Crystal; System; Method; Remark; avg. bond length (stretching bonds) [Å]; Longitudinal interatomic force constant (Cartesian IFC) of the bond [eV/Å²]
(101)-oriented alpha-cristobalite SiO2 with 4.9 Q3 Si-OH surface sites per nm²; band of the symmetric C-H stretch of CH3 bonded to C (2 modes per cell) at the reacting site after the step O-SiMe3* + AlMe2(OiPr) → O-AlMe(OiPr)* + SiMe4 (earlier: SiMe3(NMe2) binds at O-H and loses NMe2 as HNMe2), computational cell 1.6 nm² in area; r2SCAN+rVV10; the product may have lower forms; 1.093; 29.8